Compound & System & Method & Remark & Electrostatic potential step (vacuum above minus below) [V] \\
\hline
ML GaTe (GaSe prototype) atop polar ML α-In2Se3 & 1×1 on 1×1 cells, the polar layer strained to fit, the polar layer's dipole away from GaSe-type GaTe, which lies on its sixfold side & HSE06-D3(BJ) on r²SCAN+rVV10 geometries & not checked against measurements & -1.137 \\
ML HfSe2 atop polar ML CuInP2Se6 & √3×√3 on 1×1 cells, rotated by 30°, the polar layer strained to fit, the polar layer's dipole towards HfSe2, which lies on its side with the Cu & HSE06-D3(BJ) on r²SCAN+rVV10 geometries & not checked against measurements & 0.321 \\
MoSe2/Ga2Se3 heterobilayer with polar α-In2Se3-type Ga2Se3 & 2×2 on √3×√3 cells, rotated by 30°, the polar layer strained to fit, the polar layer's dipole away from MoSe2, which lies on its sixfold side & HSE06-D3(BJ) on r²SCAN+rVV10 geometries & not checked against measurements & -1.263 \\
ML SnS2 atop polar ML CuInP2Se6 & √3×√3 on 1×1 cells, rotated by 30°, the polar layer strained to fit, the polar layer's dipole away from SnS2, which lies on its side without the Cu & HSE06-D3(BJ) on r²SCAN+rVV10 geometries & not checked against measurements & -0.431 \\
monolayer H-WTe2 on a polar monolayer of α-In2Se3 & 2×2 on √3×√3 cells, rotated by 30°, the polar layer strained to fit, the polar layer's dipole towards H-WTe2, which lies on its fourfold side & HSE06-D3(BJ) on r²SCAN+rVV10 geometries & not checked against measurements & 1.425 \\
ML MoSe2 atop polar ML CuBiP2Se6 & 2×2 on 1×1 cells, the polar layer strained to fit, the polar layer's dipole away from MoSe2, which lies on its side without the Cu & HSE06-D3(BJ) on r²SCAN+rVV10 geometries & not checked against measurements & -0.295 \\
GaSe/Ga2Se3 heterobilayer with polar α-In2Se3-type Ga2Se3 & 1×1 on 1×1 cells, the polar layer strained to fit, the polar layer's dipole away from GaSe, which lies on its sixfold side & HSE06-D3(BJ) on r²SCAN+rVV10 geometries & not checked against measurements & -1.311 \\
GaS/Ga2S3 heterobilayer with polar α-In2Se3-type Ga2S3 & 1×1 on 1×1 cells, the polar layer strained to fit, the polar layer's dipole towards GaS, which lies on its fourfold side & HSE06-D3(BJ) on r²SCAN+rVV10 geometries & not checked against measurements & 1.667 \\
GaS monolayer on a polar single-layer α-In2Se3 substrate & 2×2 on √3×√3 cells, rotated by 30°, the polar layer strained to fit, the polar layer's dipole towards GaS, which lies on its fourfold side & HSE06-D3(BJ) on r²SCAN+rVV10 geometries & not checked against measurements & 1.382 \\